Computed values

When monolayer AlSe isostructural with GaSe, on a monolayer of polar Ga₂Se₃ isostructural with α-In₂Se₃ (1×1 on 1×1 supercell, polar layer strained to match, its dipole pointing toward the GaSe-type AlSe on its fourfold side) is calculated with HSE06-D3(BJ) on r2SCAN+rVV10 geometries (remark: not checked against measurements), the electrostatic potential step ΔV (upper minus lower vacuum) is 1.366 V.
We ran r2SCAN on rock salt AlN with As on 2.08% of the anion sites (Al₄₈N₄₇As cell at its equilibrium lattice parameters) (remark: the same calculation in HSE06 missed its lab check) and found that its calculated band gap E_g (counting any defect levels) is 4.51 eV.
We ran r2SCAN+rVV10 on the ligand transfer F* + SiBr4 → Br* + SiFBr3, which hands Br to a top In atom (originally bonded to 3 O and 3 F) on fluorinated bixbyite In2O3(111), with 3.4 F per nm² (1.78 nm² cell) and found that its ΔZPE of the transition state relative to the separated reactants is 0.01 eV and its ZPVE correction to ΔE_rxn (separated products relative to separated reactants) is 0.02 eV.
We ran ωB97M-V//r2SCAN+rVV10 on the reaction Ga* + 3 F* + 3 H2(g) → Ga vacancy + GaH3(g) + 3 HF(g) at a top Ga atom (originally bonded to 5 F) on fivefold site of GaF₃(01-12) (2.01 nm² supercell) (remark: r2SCAN+rVV10 missed its lab check on which materials etch) and found that its energy of the overall reaction per atom removed is 6.20 eV.
We ran HSE06 ΔSCF on an N atom (bonded to 1 N at 1.61 Å and 3 Si at 1.74 to 1.99 Å; 1.6 Å from the defect's centre; 4.7 Å into the amorphous Si3N4 from the interface at the Ga face (0001) of GaN) at an N dangling bond (backed by two Si) (charge +1; 3.6 Å into the amorphous Si3N4 from the interface at the Ga face (0001) of GaN) in a stack of Si₃N₄/GaN system (polar GaN orientations) (remark: atoms' shifts narrowly missed their lab check; one small model of the interface) and found that its N 1s core-level shift relative to the same atom in the defect-free structure is 2.85 eV.
We ran r2SCAN ΔSCF on r2SCAN+rVV10 geometries on a Si atom (in Cl3Si; bonded to 3 Cl, and to O of the surface) of reacted SiCl4 (split into Cl3Si (on Cu and O) and Cl (on Cu)) on bare Cu2O(111) (coverage 0.81 per nm²) (remark: its lab check passed, but had no case like this; another termination may be more stable; the surface is metastable, as it has a lower form; includes a rearrangement of the slab; other products may be lower; less sure, as electrons probably drifted into a level that the hole pulls down) and found that its Si 2p3/2 core ionization energy (relative to the vacuum level of the surface with no adsorbate, calibrated using one experimental peak) is 108.64 eV.
When the surface reaction CHNH_ads → HCN_ads + H_ads on single-crystal Pt(111) is calculated with optB88-vdW//rev-vdW-DF2 (remark: not checked against measurements), the reaction energy with each species adsorbed separately is 0.54 eV.
When the rupture of the Si–Si bond in SiF₃-SiH₃ (a cluster representing silicon) by hydrolysis in aqueous medium with H₃PO₄ as promoter (3 added explicit waters, c(etchant) = 1 mol/L, along the associative path) is calculated with B3LYP-D4/C-PCM (remark: this method missed its lab check), the rise in G at 25 °C evaluated between the same two points as the ωB97M-V barrier is 125.3 kJ/mol.
When an ordered monolayer of the phosphonic acid C8H19O3P (R-PO(OH)2 → RPO3H* + ½ H2, R = octyl) on bare ZrN(100) is calculated with BEEF-vdW on rev-vdW-DF2 geometries (remark: not checked against measurements; a small difference, which magnifies errors), the differential reaction energy per molecule from 3.18 to 3.82 molecules/nm² (negative = favorable) is -3.5 eV and the differential reaction energy per molecule from 3.82 to 4.77 molecules/nm² (negative = favorable) is -4.2 eV.
When a Ga atom (neighbours O at 1.93, 2.01, 2.05, 2.09 and 2.28 Å; H at 1.54 Å; nearest metal Ga at 3.02 Å; 1.54 Å from the defect) at interstitial H (charge -1; as H on metal; nearest metals Ga at 1.5 Å, Ga at 2.5 Å, Ga at 2.7 Å, In at 2.9 Å and In at 3.2 Å) in amorphous In-Ga-Zn-O (In:Ga:Zn = 2:3:1) is calculated with r2SCAN (remark: such values missed their lab check; a learned potential made the glass; usually not the lowest form at this charge), the nuclear quadrupole coupling constant C_Q of ⁷¹Ga is -34.1 MHz and the electric field gradient asymmetry parameter is 0.73.
We ran RPBE on rescaled r2SCAN geometries on an unsupported Ø 1.16 nm nanowire with [110] axial orientation, made of gold dialuminide (space group Fm-3m) (wire stoichiometry Al₁₆Au₉, 25 atoms in the 1D unit cell, temperature 300 K, axial current flow) (remark: not checked against measurements) and found that its ballistic quantum conductance at ΔE_F = -0.2 eV is 10.5 G₀, its ballistic quantum conductance at ΔE_F = -0.1 eV is 8.68 G₀, its ballistic quantum conductance at ΔE_F = +0.1 eV is 8.96 G₀ and its ballistic quantum conductance at ΔE_F = +0.2 eV is 8.84 G₀.
When the reaction SiH3N(CH3)2* → N(CH3)2* + SiH3* on Si-terminated tetragonal MoSi2(112) precovered with 2.4 (CH3)3CN per nm² (1.65 nm² cell) is calculated with r2SCAN+rVV10//rev-vdW-DF2 (remark: the same calculation in rev-vdW-DF2 missed its lab check on clean surfaces' barriers; DFT didn't follow the whole path), the intrinsic activation energy of the surface step, from the adsorbed reactant is 1.13 eV and the transition-state energy relative to the gas-phase reactant is 0.74 eV.
We ran r2SCAN on Hf-for-Ti substitution in amorphous Ru₅₀Ti₅₀ (averaged over sites) (remark: not checked against measurements; a learned potential made the glass; only 1 site gave a value) and found that its substitution energy relative to bulk Hf and bulk Ti is 0.31 eV.
We ran RPBE//r2SCAN+rVV10 on the etch step (*N)2(*NH)Hf(NH2) + HF(g) → (*N)2(*NH)HfF + NH3(g) (HF replacing NH2; Hf in place of the reacting Si atom; the site also has a dative bond to *NH) on (0001) surface of β-Si₃N₄ terminated by NH₂ (6.0 nm⁻²) and NH (6.0 nm⁻²) (cell area 1.50 nm²) (remark: not checked against measurements; a proton is already shared or passed in the adsorbed state) and found that its adsorption energy of the pre-reaction complex (negative if exothermic) is -0.65 eV.
When the reaction BCl3 → BCl2* + Cl* (dissociative adsorption) on bare monoclinic HfO2(-111) (1.31 nm² cell) is calculated with r2SCAN+rVV10 (remark: not checked against measurements), the energy of adsorption of the unreacted species (exothermic taken as negative) is -2.96 eV, the reaction energy ΔE (separated reactants → product) is -2.88 eV and the ΔE from isolated reactants to the product in its lowest-energy configuration found is -2.95 eV.
We ran r2SCAN on polar orthorhombic (Pca21) Hf0.5Zr0.5O2 with Ga on 12.5% of the cation sites and compensating vacancies on 3.12% of the O sites ((001) film at -2% biaxial strain, one quasi-random Hf14Zr14Ga4O62 cell, uniform polarization reversal with the polar and spacer layers swapping roles) (remark: not checked against measurements) and found that its ferroelectric switching barrier is 51.9 meV per formula unit, its energy difference between the reversed and initial states at fixed dopant positions is 48.4 meV per formula unit and its P_s = ΔP/2 along the c axis is 43.6 μC cm⁻².
When the HCOOH* → COOH* + H* step on the (10-15) facet of Ru precovered with 0.6 p-cymene per nm² (1.69 nm² cell, cymene: p-cymene) is calculated with r2SCAN+rVV10//rev-vdW-DF2 (remark: the same calculation in rev-vdW-DF2 missed its lab check on clean surfaces' barriers; the search may have missed a lower arrangement of the layer), the activation barrier for the back reaction starting from separately adsorbed products is 1.08 eV.
When Nb_Zr–V_O in monoclinic zirconium(IV) oxide (charge +2, spin 1/2, on the O site with 3 Zr at a mean 2.09 Å, about C1 symmetry, nucleus: Nb with 6 O at 1.93 to 2.24 Å, part of the defect and with the most spin) is calculated with PBEsol on HSE06 geometries (remark: transition-metal guests' couplings missed their lab check; the orbital term is left out, and may be large), the axial part (A∥ − A_iso)/2 of the niobium-93 hyperfine tensor is -75.1 MHz.
We ran rev-vdW-DF2 on the band of the Al-O stretch of OH bonded to Al (2 modes per cell) at the reacting site after the step O-H* + HfCl4 → O-HfCl3* + HCl on AlN(10-10) fully covered with Al–OH and N–H groups (one adsorbate per top-layer Al or N) (0.9 nm² surface cell) (remark: the product may have lower forms) and found that its intensity-weighted mean harmonic frequency is 794 cm-1.
We ran HSE06 on Mn on Ga's site next to a vacancy of Ga in wurtzite GaN (space group P63mc) (charge -2, spin 3/2, about Cs symmetry) (remark: may be spin-contaminated) and found that its net unpaired spin on all gallium atoms combined is 0.10 electrons, its net unpaired spin on all manganese atoms combined is 3.22 electrons and its net unpaired spin on all nitrogen atoms combined is -0.32 electrons.
We ran rev-vdW-DF2 on TiCpCl3 adsorbed on Al-terminated γ-TiAl(110) precovered with 3.7 CH3CH(CH2)CH3 per nm² (1.37 nm² cell) (remark: the surface itself rearranges; may include a further rebuilding of the surface) and found that its net charge of the adsorbed species by Bader analysis is -0.10 e, its adsorption-induced work function change is -0.24 eV and its ω_max of the adsorbate (harmonic) is 3167 cm-1.
We ran BEEF-vdW on rescaled rev-vdW-DF2 geometries on Sn on one N site 4.3 Å below the TiN(100) surface (remark: the same calculation in rev-vdW-DF2 missed its lab check on pure metals) and found that its substitution energy (Sn taken from solid α-Sn, N returned to gaseous NH3 minus 3/2 H2) is 10.70 eV.
When oxygen interstitial at the 90-degree Si-core basal-plane Shockley partial in carborundum (space group P6₃mc) (4H polytype, Burgers vector 1/3⟨1-100⟩, line along ⟨11-20⟩, glide plane (0001), core structure: glide set, with the double-period reconstruction, one defect per 12.3 Å of line) is calculated with r2SCAN, the shortest bond length of O at the dislocation core in the 0 charge state is 1.58 Å, the Löwdin charge on O at the dislocation core in charge state 0 is -0.82 e, the distance r from the core center, most stable site, charge state 0 is 1.3 Å and the Voronoi excess volume, before segregation, of its most favourable core site at charge 0 is 5.8 %.
When an O atom (bonded to H and C, and to Co of the surface) of intact adsorbed CF3COOH on adsorbate-free Co (0001) facet (coverage = 1.19/nm2) is calculated with PBEsol ΔSCF on r2SCAN+rVV10 geometries (remark: its lab check passed, but had no case like this), the O 1s binding energy (referenced to the Fermi level, calibrated to one measured line) is 533.11 eV.